Simulation summary

| Compound | Symmetry | Method | Result |
|---|---|---|---|
| trigonal SrUTaO6 | P-31c | r²SCAN+U | μ_0M_s 0.083 T |
| Sc2AuGa3 | Pmm2 | r2SCAN | μ_0M_s 0.022 T; spin polarization at EF -8 % |
| triclinic Li5Cr3(PO4)4 | P1 | r²SCAN+U | μ_0M_s 0.12 T |
| trigonal K2U(PO4)2 | P-3 | r²SCAN+U | μ_0M_s 0.11 T |
| tetragonal LaScGe | P4/nmm | r2SCAN | μ_0M_s 0.26 T; spin polarization at EF 13 % |
| PtAuF6 | P-1 | r2SCAN | μ_0M_s 0.10 T |
| monoclinic Tl2AlCr2Te6 | C2/m | r²SCAN+rVV10 | μ_0M_s 0.20 T; spin polarization at EF 30 % |
| Rb2NiI5 | I4mm | r²SCAN+U+rVV10 | μ_0M_s 0.035 T; spin polarization at EF 94 % |
| monoclinic Na2Cu(SO4)2·6H2O | P21/c | r²SCAN+U | μ_0M_s 0.039 T |
| monoclinic GdCrVO6 | Cc | r²SCAN+U | μ_0M_s 0.99 T |
| CsRb2NpF8 | I-4m2 | r²SCAN+U | μ_0M_s 0.096 T |
| rhombohedral Zr2RhZn3 | R-3m | r2SCAN | μ_0M_s 0.17 T; spin polarization at EF 9 % |
| monoclinic ZnPaCl6 | C2/m | r²SCAN+rVV10 | μ_0M_s 0.056 T |
| monoclinic AgCu2PdF8 | C2/m | r2SCAN | μ_0M_s 0.076 T; spin polarization at EF -100 % |
| monoclinic SrAg2RhF8 | P2/m | r2SCAN | μ_0M_s 0.068 T; spin polarization at EF -99 % |
| cubic Ag3HfF8 | Pm-3m | r2SCAN | μ_0M_s 0.072 T; spin polarization at EF -100 % |